First-principles data

Q: What does HISS give for an O vacancy near the interface of SiO2 on Si0.75Ge0.25(001) strained to Si (5.7 Å into the amorphous SiO2 from interface 1, total charge 0, reaction: Si-Si + HCl → Si-Cl + H-Si) (remark: one path at one site in one model; an end point may not be fully relaxed; may include a change elsewhere in the stack; the reactants have a lower arrangement; not checked against measurements)?
A: The E_IS − E(site⁰) − E(HCl, gas) is 0.25 eV.

Task: estimate the HSE result for an O vacancy near the interface of SiO2 on Si(001) (0.0 Å into the Si from interface 1, total charge 0, reaction: among the atoms of Si-Si + HCl, a step that breaks Si-Si and Cl-H and forms Si-H, Si-H and Si-Cl) (remark: one path at one site in one model; not checked against measurements).
Answer: E_IS − E(site⁰) − E(HCl, gas) 0.95 eV and energy of the reaction-path end point relative to the neutral site and HCl at infinite separation 1.58 eV